First-principles data

Si(111) terminated with one F per outermost Si atom, etch step (*Si)3Si• + CH3Cl(g) → (*Si)3SiCl + CH3(g) (the dangling bond taking Cl from CH3Cl), 1.15 nm² cell / r2SCAN+rVV10 / interatomic Si-Cl distance in the activated complex (bond made by the reaction) 2.33 angstrom / interatomic Cl-C distance in the activated complex (bond cleaved by the reaction) 2.05 angstrom / lower bound for the TS imaginary mode (magnitude) 330 cm⁻¹